Calculated properties

crystal & space group & system & theory & remark & result \\
\hline
m-HfO$_2$ & - & fluorine interstitial adjacent to a calcium-for-hafnium substitution & DFT-r2SCAN & Ca_Hf–F_i can rearrange into a lower defect; F_i can rearrange into a lower defect & binding energy (positive if they attract) (Ca_Hf(-2) + F_i(-1) → Ca_Hf–F_i(-3)) 0.14 eV \\
monoclinic ZrO$_2$ & P2$_1$/c, No. 14 & scandium-for-zirconium substitution adjacent to a nitrogen-for-oxygen substitution & DFT-r2SCAN & the host may rearrange around N_O(+3) & binding energy (positive if they attract) (N_O(+3) + Sc_Zr(-1) → N_O–Sc_Zr(+2)) 1.19 eV \\
β-Ga$_2$O$_3$ & - & lithium-for-gallium substitution adjacent to a chlorine-for-oxygen substitution & DFT-HSE06 & - & binding energy (positive if they attract) (Cl_O(+1) + Li_Ga(0) → Cl_O–Li_Ga(+1)) 1.24 eV; binding energy (positive if they attract) (Cl_O(+1) + Li_Ga(-1) → Cl_O–Li_Ga(0)) 1.55 eV; binding energy (positive if they attract) (Cl_O(+1) + Li_Ga(-2) → Cl_O–Li_Ga(-1)) 1.85 eV \\
wurtzite GaN & - & indium-for-gallium substitution adjacent to an iron-for-gallium substitution & DFT-r2SCAN & - & binding energy (positive if they attract) (Fe_Ga(0) + In_Ga(0) → Fe_Ga–In_Ga(0)) 0.02 eV; binding energy (positive if they attract) (Fe_Ga(-1) + In_Ga(0) → Fe_Ga–In_Ga(-1)) 0.03 eV \\
alpha-quartz SiO2 & P3221 & S on O's site next to interstitial Li & DFT-HSE06 & the host may rearrange around S_O–Li_i(-1); the host may rearrange around Li_i(-1) & binding energy (positive if they attract) (Fermi level at the conduction band's bottom) 0.73 eV \\
ZrHfO$_4$ & Pc, No. 7 & zirconium–oxygen divacancy, alloy with ordered site occupancy & DFT-HSE06 & the host may rearrange around v_O–v_Zr(+2); a lower state of v_O–v_Zr(+2) may be missing; v_Zr(0) can rearrange into a lower defect; the host may rearrange around v_Zr(0); v_Zr can rearrange into a lower defect & binding energy (positive if they attract) (v_O(+2) + v_Zr(0) → v_O–v_Zr(+2)) 1.44 eV \\